DFT results

formula	space group	theory	remark	result
MnFe5RhPt	P4mm	r2SCAN	-	modulus of elasticity in shear 79 GPa; E-modulus 208 GPa
Pt(100) [Fm-3m]/MgO(100) [Fm-3m] interface	-	r2SCAN+rVV10	-	closest atomic contact across the interface 2.16 Å; dipole potential step across the interface 1.92 eV
hexagonal Nb2GaN	No. 194	r2SCAN	-	calculated density 8.09 g/cm^3; energy of cohesion 5.94 eV per atom; DOS at the Fermi level 0.213 per eV per atom
Fm-3m BaSe(100) on Ia-3 Lu2O3(100)	-	r2SCAN+rVV10 with HSE06 band edges	-	hole barrier from BaSe into Lu2O3 2.17 eV; electron barrier from Lu2O3 into BaSe -0.884 eV
In(001) [I4/mmm]/C(100) [Fd-3m] interface, lattice match 4	-	r2SCAN+rVV10	-	closest atomic contact across the interface 2.21 Å
orthorhombic Zr3P	No. 62	PBEsol	-	calculated density 6.58 g/cm^3; formation energy with respect to competing phases 26 meV per atom; DOS at the Fermi level 0.90 per eV per atom
NiAl(110) [Pm-3m]/BaZrO3(100) [Pm-3m] interface	-	r2SCAN+rVV10	-	closest atomic contact across the interface 1.96 Å; dipole potential step across the interface 1.94 eV
Sr2Ta2O7(010) [Cmcm] covered by K2SiF6(110) [Fm-3m]	-	r2SCAN+rVV10 with HSE06 band edges	-	hole barrier from K2SiF6 into Sr2Ta2O7 -2.66 eV; electron barrier from Sr2Ta2O7 into K2SiF6 3.19 eV
monoclinic La3CuO6	No. 10	r2SCAN+U	-	bulk modulus B 128 GPa
HfO2(100) [P42/nmc] covered by NaCl(100) [Fm-3m], lattice match 2	-	r2SCAN+rVV10 with HSE06 band edges	-	hole barrier from NaCl into HfO2 -0.541 eV; electron barrier from HfO2 into NaCl -0.160 eV
Ca(111) [Fm-3m]/Nb3Si2(110) [P4/mbm] interface	-	r2SCAN+rVV10	-	ideal work of separation (W_sep) 2.54 J m⁻²; closest atomic contact across the interface 2.98 Å; junction contact potential -1.49 eV
NaMgF3(010) [Pnma]/GdTaO4(001) [P2/c] interface	-	r2SCAN+rVV10	-	ideal work of separation (W_sep) 1.58 J m⁻²; closest atomic contact across the interface 2.02 Å; dipole potential step across the interface -0.368 eV
NdSb(100) [Fm-3m]/MgO(100) [Fm-3m] interface	-	r2SCAN+rVV10	this method failed a lab check: work of separation	ideal work of separation (W_sep) 0.506 J m⁻²
MnSb(10-10) [P63/mmc] contact on NaBr(110) [Fm-3m]	-	r2SCAN+rVV10 with HSE06 band edges	this method failed a lab check: a barrier's change between two metals on one substrate	ΦBn 2.05 eV; ΦBp 3.29 eV
W(110) on LiF(001) (rock salt structure)	-	r2SCAN+rVV10	-	metal–substrate distance 2.49 Å
Au(110) [Fm-3m]/SiGe(110) [F-43m] interface	-	r2SCAN+rVV10	this method failed a lab check: work of separation	ideal work of separation (W_sep) 2.22 J m⁻²
tetragonal Ba4As2Br	No. 122	r2SCAN+rVV10	-	E_form -1.5 eV per atom
a-Mg0.6Al0.4O1.2/4H-SiC heterojunction	-	dielectric-dependent PBE0	a learned potential made the glass	calculated energy gap of the insulator 6.40 eV
monoclinic Sc5Zr4N10	No. 12	r2SCAN	-	E_form -2.0 eV per atom
ZrMo2O8(001) [C2/c] covered by BaO(100) [Fm-3m]	-	r2SCAN+rVV10 with HSE06 band edges	-	hole barrier from BaO into ZrMo2O8 3.09 eV; electron barrier from ZrMo2O8 into BaO 1.99 eV
CaSb2O6(10-11) [P-31m]/InSe(0001) [P63/mmc] interface	-	r2SCAN+rVV10	-	ideal work of separation (W_sep) 0.298 J m⁻²; closest atomic contact across the interface 2.83 Å; dipole potential step across the interface 0.398 eV
YPO4(100) [I41/amd]/HgF2(111) [Fm-3m] interface	-	r2SCAN+rVV10	-	ideal work of separation (W_sep) 1.09 J m⁻²; closest atomic contact across the interface 2.21 Å; dipole potential step across the interface -0.209 eV
Re on SiGe(110)	-	r2SCAN	-	interfacial energy 1.07 J m⁻²
Y5Si3(10-10) [P63/mcm] contact on BaZrO3(100) [Pm-3m]	-	r2SCAN+rVV10 with HSE06 band edges	this method failed a lab check: a barrier's change between two metals on one substrate	ΦBn 0.363 eV; ΦBp 4.32 eV